First-principles data

Compound, System, Theory, Remark, ZPE correction to the energy of the reactant complex (relative to the isolated molecule and pristine glass) [eV]
amorphous Hf2Si2O5N2, "reaction Si-N + H2 → Si-H + H-N of one molecule with one Si-N bond, at one 1.69 Å bond picked as typical, with the attacked Si bonded to 2 O and 2 N, and the leaving N to 3 Si at angles of 120° and 151° to the bond", r2SCAN+rVV10, a learned potential made the glass, 0.09
"a-SiOCN (11 at.% H, Si₄₀O₄₀N₁₈C₁₀H₁₄ supercell)", "reaction Si-O + HBr → Si-Br + H-O of one molecule with one Si-O bond, representative scissile bond of 1.62 Å, attacked Si center bearing 3 O and 1 N, departing O 2-fold coordinated by Si with a bond angle of 120°", r2SCAN+rVV10, the glass is a bond-switching model, 0.05
a-GeSe, "reaction Ge-Se + H2O → Ge-OH + H-Se of one molecule with one Ge-Se bond, for cleavage of one representative 2.37 Å bond between the attacked Ge, bound to 2 Se and 2 Ge, and the leaving Se, bridging 2 Ge at 107°", r2SCAN+rVV10, a learned potential made the glass; other bonds change too, 0.06